Calculated properties

Calculations on a Ga-on-Zn substitution in hexagonal BaNi3Zn2 intermetallic (No. 191) (8.33% Ga) with DFT-PBEsol yield a mean density of states in a window of roughly ±0.4 eV centred on EF of 0.495 states/eV per atom.
Calculations on the (10-11) face of hexagonal BaFe2H6 (barium iron hydride) (No. 191) (6.2 Å film) with DFT-r2SCAN yield a net magnetic moment μ of 0.6 μB/atom.
With DFT-r2SCAN, we obtain for a neutral N monovacancy (site 2 of 4) in monoclinic Hf4Zr3N7 (hafnium zirconium nitride) (No. 12) (42-atom cell, from the pure elements) (remark: doubtful) a defect formation energy of 3.6 eV.
With r2SCAN+rVV10+SOC, we obtain for the (110) face of tetragonal Pb4CdS5 (lead cadmium sulfide) (No. 79) (6.5 Å film) an IP of 4.9 eV.
Calculations on tetragonal Cd2SSe (110) (No. 141) (7.8 Å film) with r2SCAN+SOC (remark: doubtful: it includes the strain energy of another functional's geometry) yield a surface energy σ of 0.6 J/m2.
Calculations on Sr2SnI6 (C2/m) with r2SCAN+rVV10 yield an electron effective mass of 0.67 m_0.
With DFT-HSE06, we obtain for Ag2CdGeS2Se2 (Fmm2) a V/N of 25 A^3/atom.
Calculations on a Pt-on-Fe substitution in tetragonal Be12Fe intermetallic (No. 139) (1 in 4) with DFT-r2SCAN yield a mean density of states in a window of roughly ±0.4 eV centred on EF of 0.168 states/eV per atom.
Calculations on orthorhombic ScTi2N2 (scandium titanium nitride) (No. 71) with MS1 (remark: doubtful: it includes the strain energy of another functional's geometry) yield an E_form of -1.6 eV per atom.
Calculations on monoclinic W2P3 (tungsten phosphide) (No. 12) with DFT-r2SCAN yield a V/N of 16 A^3/atom.
Calculations on a neutral Zn interstitial in CaZnPH (R-3m) (32-atom cell) with TM yield a calculated widest band gap in the vicinity of the Fermi level of 0.238 eV and a calculated HOMO-LUMO energy gap ΔEHL of 0.238 eV.
With PET-MAD-S 1.6 (machine-learned potential), we obtain for SrZrPt2 (P4/mmm) (remark: without LO-TO splitting) a highest-frequency Γ mode without LO–TO splitting of 188 cm^-1.